Calculated properties

In3GaPSb3 [#8] | DFT (PBEsol) | mean distance from In to its 4 nearest neighbours: 2.754 Å | mean distance from Ga to its 4 nearest neighbours: 2.604 Å
Al3InP2As2 [#6] | DFT (PBEsol) | mean distance from In to its 4 nearest neighbours: 2.552 Å | mean distance from Al to its 4 nearest neighbours: 2.426 Å
AlIn2GaP3As [#8] | DFT (PBE) | mean distance from In to its 4 nearest neighbours: 2.593 Å | mean distance from Al to its 4 nearest neighbours: 2.420 Å
In6PAs5 [#6] | r2SCAN meta-GGA | mean distance from In to its 4 nearest neighbours: 2.631 Å
In5GaAl2P8 [Amm2] | DFT (PBE) | mean distance from In to its 4 nearest neighbours: 2.563 Å
InBGa4Al6Sb12 [#8] | DFT (PBEsol) | mean distance from In to its 4 nearest neighbours: 2.784 Å | mean distance from B to its 4 nearest neighbours: 2.334 Å
YInGa4Al2N8 [#8] | DFT (PBEsol) | mean distance from In to its 4 nearest neighbours: 2.138 Å | mean distance from Y to its 4 nearest neighbours: 2.178 Å
AlIn2GaN4 [#8] | DFT (PBE) | mean distance from In to its 4 nearest neighbours: 2.155 Å | mean distance from Al to its 4 nearest neighbours: 1.951 Å